Calculated properties

Q: What does r2SCAN ΔSCF on r2SCAN+rVV10 geometries give for a surface Al atom (bonded to 8 Al, and to O of the adsorbate; 0.2 Å above the adsorbate-free surface's top heavy atom; one of 2 alike) beside reacted RuO4 (split into O3Ru (on Al) and O (on Al)) on clean Al(111) (at a coverage of 0.91/nm²) (remark: its lab check passed, but had no case like this; other products may be lower)?
A: The Al 2p3/2 core-level binding energy relative to E_F (calibrated against one experimental peak) is 73.15 eV, the Al 2p3/2 chemical shift referenced to the substrate's own Al 2p3/2 line is 0.50 eV, the initial-state Al 2p3/2 chemical shift referenced to the substrate signal is 0.45 eV and the final-state contribution to the Al 2p3/2 core-level shift relative to the substrate peak is 0.05 eV.

Task: estimate the PBEsol + Landauer transport result for Cl-for-Si substitution at the (101) twin boundary of C54-TiSi2 (solute coverage 2.49 nm⁻², axes a < b < c) (remark: the same calculation in r2SCAN missed its lab check on pure metals' clean boundaries; the solute hardly binds there; the solute's site lies off the boundary plane; may not be converged).
Answer: impurity-induced excess boundary resistance (resistance × area) 0.171 fΩ m², RA product 1.14 fΩ m², average electron reflection coefficient 42.3 % and Landauer conductance per unit area 0.3707 ×10¹⁵ S/m²

Task: estimate the HSE result for the C–Sc complex (C_O–Sc_Hf) in ordered Hf0.5Zr0.5O2 (Pc, monoclinic) (polar orthorhombic phase, Hf and Zr in alternate (001) planes, charge +2, spin 1/2, on the O site with 1 Hf and 2 Zr at a mean 2.11 Å, about C1 symmetry, nucleus: C with 2 O at 1.36 to 1.41 Å, 1 Zr at 2.22 Å, 1 Sc at 2.26 Å and 1 Hf at 2.66 Å, part of the defect and with the most spin).
Answer: smallest-magnitude principal value of the ¹³C hyperfine tensor 4.05 MHz, principal ¹³C hyperfine coupling constant of intermediate magnitude 7.77 MHz, ¹³C hyperfine principal value A_zz (largest in magnitude) 188 MHz and core-polarization contribution to the ¹³C isotropic hyperfine coupling constant -67.4 MHz

Task: estimate the GGA-PBEsol result for Sn occupying a Cu site at the coincidence-site-lattice Σ5 (310)[001] symmetric tilt boundary in θ-CuAl2 (solute coverage of one atom per 0.91 nm²) (remark: not checked against measurements).
Answer: minimum segregation energy over all sites, relative to a substitutional site in bulk CuAl2 (negative if bound) -0.24 eV

Task: estimate the HSE result for Mo-substitutional As in freestanding ML 2H-MoS2 (remark: such sites, shapes and spins missed their lab check).
Answer: total spin moment, charge state +1 2 μB, minimum As–S distance for defect charge +1 2.44 angstrom, Bader (QTAIM) charge of the As atom, q = +1 1.04 e, total spin moment, charge state 0 1 μB, minimum As–S distance for defect charge 0 2.40 angstrom and Bader (QTAIM) charge of the As atom, q = 0 1.05 e

Q: What does PBEsol on rescaled r2SCAN geometries give for P trapped at a vacancy of Si in Mo3Si (Pm-3n) (remark: not checked against measurements)?
A: The log10 of the vacancy concentration per host atom required to trap 50% of the P at 100 °C is -116.5, the log10 of the vacancy concentration per host atom required to trap 50% of the P at 400 °C is -64.5 and the log10 of the vacancy concentration per host atom required to trap 50% of the P at 800 °C is -40.3.

Q: What does rev-vdW-DF2 with HSE06 band edges give for As on Zn's site in Zn2SnO4 (P4122) (on the 4a site with 6 O neighbours at a mean 2.13 Å, with the pure elements as reservoirs) (remark: an unsure finite-size correction; not checked against measurements)?
A: The formation energy ΔE_f with the Fermi level at the center of the bandgap is 0.49 eV and the stable charge state q at midgap E_F is 3 e.

Q: What does RPBE//rev-vdW-DF2 give for Ru(CH3C(CH2)CH3)Cl(CO)3 adsorbed on the Al/Ru-terminated RuAl(110) surface (remark: the same calculation in rev-vdW-DF2 missed its lab check; a ligand is bound by another atom than usual)?
A: The formation energy relative to Ru(s), CH4(g), H2O(g), HCl(g) and H2(g) is 7.37 eV.

Q: What does r2SCAN with semicore states give for a Ga atom (bonded to 4 O at 1.87 to 1.90 Å) in amorphous In-Ga oxide (In:Ga = 1:5) (defect-free, quenched sample 4) (remark: such values missed their lab check; a learned potential made the glass)?
A: The NQCC C_Q for Ga-71 is -18.9 MHz.

Q: What does HSE give for Ag incorporated on the Mg sublattice (Ag_Mg) in ordered Mg0.125Zn0.875Se (F-43m, cubic) (ordered alloy) (remark: less sure for a partly filled d or f shell; a lower state may be missing; a charge may not be stable; the host's gap may be too narrow)?
A: The E(+/0) - E_VBM is 0.07 eV and the E_CBM - E(+/0) is 2.43 eV.

Q: What does LC-ωPBE-D3(BJ)/SMD//B3LYP-D4 give for the aqueous cleavage of the Si-N bond of Si(NHSiH3)2(NH2)-NH2 (a cluster model of silicon nitride) by H3PO4 (3 further explicit waters, etchant at 1 mol/L, associative path) (remark: this method missed its lab check; rough, as its top isn't a saddle; ωB97M-V's Si-N barriers are far below those from measured etch rates)?
A: The ΔG‡ at 25 °C (maximum rise in G from the reactants or any prior minimum) is 19.6 kJ mol⁻¹ and the log10 k (Eyring, per bond, k in s⁻¹, 25 °C, 1 M etchant) is 9.4.

Q: What does ωB97M-V/SMD//B3LYP-D4 with 12 explicit outer waters give for the aqueous [Ag(C3H2O4)(OH)]²⁻ ion (linear, singlet, ligand bound by 1 carboxyl O; ligand, in any protonation state: malonate)?
A: The intrinsic atomic orbital charge summed over the explicit outer waters is -0.67 e.